| formula | space group | case | method | remark | result |
|---|---|---|---|---|---|
| AgCu2PS4 | I-42m | sulfur interstitial | r2SCAN with HSE06 band edges | further charges may be stable | ε(0/−2) − Ev 2.08 eV; Ec − ε(0/−2) 0.46 eV |
| AgIn5S8 | F-43m | S on In's site, site 16e at 0.63 0.63 0.63 | r2SCAN with HSE06 band edges | further charges may be stable | ε(+1/0) − Ev 0.94 eV; donor ionization energy (+1/0) 0.01 eV |
| Sr2Ge2Se5 | P21/c | bromine-on-selenium substitution, 4e (0.32, 0.51, 0.29) | r2SCAN+rVV10 with HSE06 band edges | further charges may be stable | ε(+1/−1) − Ev 1.88 eV; Ec − ε(+1/−1) 0.27 eV |
| Cs3AsS4 (cesium tetrathioarsenate) | Pnma | fluorine-on-sulfur substitution, on the 4c site with fractional coordinates (0.21, 0.25, 0.75) | HSE | - | ε(+1/−1) − Ev 1.89 eV; Ec − ε(+1/−1) 1.59 eV |
| Ba2Ho(BO3)2Cl | P21/m | magnesium-on-holmium substitution | DD-RSH-CAM | further charges may be stable; 4f levels left out | acceptor ionization energy (0/−1) 2.25 eV; Ec − ε(0/−1) 5.54 eV |
| HgCd2S3 (mercury cadmium sulfide) | Cc | vacancy on the mercury sublattice | HSE | further charges may be stable | ε(+2/0) − Ev 0.69 eV; Ec − ε(+2/0) 0.83 eV; ε(0/−2) − Ev 0.83 eV; Ec − ε(0/−2) 0.69 eV |
| Ca3MgO4 (calcium magnesium oxide) | Cmmm | vanadium-on-magnesium substitution | HSE | - | ε(+3/+2) − Ev 0.78 eV; Ec − ε(+3/+2) 4.83 eV; ε(+2/+1) − Ev 1.86 eV; Ec − ε(+2/+1) 3.75 eV; ε(+1/0) − Ev 3.07 eV; donor ionization energy (+1/0) 2.55 eV |
| ordered Hf0.5Zr0.5O2 | Cmmm | silicon-on-zirconium substitution | r2SCAN with HSE06 band edges | further charges may be stable | ε(+1/0) − Ev 0.99 eV; donor ionization energy (+1/0) 4.30 eV |
| In2Se3 (diindium triselenide) | Cc | arsenic-on-selenium substitution, Wyckoff site 4a, x = 0.18, y = 0.08, z = 0.39 | r2SCAN+rVV10 with HSE06 band edges | - | acceptor ionization energy (0/−1) 0.36 eV; Ec − ε(0/−1) 1.12 eV |
| BaGe2P2 | P42mc | sulfur-on-phosphorus substitution | HSE | - | ε(+1/0) − Ev 1.24 eV; donor ionization energy (+1/0) 0.01 eV |
| ordered Mg0.25Zn0.75S | P-43m | nitrogen-on-sulfur substitution | r2SCAN with HSE06 band edges | - | acceptor ionization energy (0/−1) 0.79 eV; Ec − ε(0/−1) 2.78 eV |
| Ba5SrO6 | C2/m | F on O's site, site 8j at 0.24 0.34 0.74 | HSE | - | ε(+1/0) − Ev 3.48 eV; donor ionization energy (+1/0) 0.00 eV |
| Sr2ZnO3 (strontium zinc oxide) | Pnma | aluminum-on-zinc substitution | HSE | - | ε(+1/0) − Ev 4.27 eV; donor ionization energy (+1/0) 0.03 eV |
| Ca2SiSe4 | Pnma | Se vacancy, site 8d at 0.17 0.54 0.26 | r2SCAN+rVV10 with HSE06 band edges | further charges may be stable | ε(+2/+1) − Ev 1.02 eV; Ec − ε(+2/+1) 2.43 eV; ε(+1/0) − Ev 1.30 eV; donor ionization energy (+1/0) 2.16 eV |
| cubic scandia | - | vacancy on the oxygen sublattice | PBE0 | - | ε(+2/+1) − Ev 3.81 eV; ε(+1/0) − Ev 4.60 eV; acceptor ionization energy (0/−1) 5.85 eV |
| Mg2AsN3 | Cmc21 | vanadium-on-magnesium substitution | r2SCAN with HSE06 band edges | - | ε(+3/+2) − Ev 0.33 eV; Ec − ε(+3/+2) 3.77 eV; ε(+2/+1) − Ev 1.33 eV; Ec − ε(+2/+1) 2.77 eV; ε(+1/0) − Ev 3.16 eV; donor ionization energy (+1/0) 0.94 eV |